{"formula": "hexagonal Ag4Se", "sg": "#174", "xc": "r2SCAN+rVV10", "density [g/cc]": 8.57, "ΔE vs. competing phases [meV per atom]": 166, "E_coh [eV/atom]": 2.98, "electronic density of states at the Fermi level N(EF) [per eV per atom]": 0.31}